DFT results

- LaScNb₂O₈ in I4̄, +1.5% uniaxial strain along [001]: mBJ (remark: doubtful) hole conductivity effective mass (directional harmonic mean) 2.019 m₀
- CsKO in F4̄3m: DFT (PBE) hole conductivity effective mass (directional harmonic mean) 2.746 m₀, second-order elastic constant C11 56.48 GPa, second-order elastic constant C12 7.35 GPa, second-order elastic constant C44 -3.09 GPa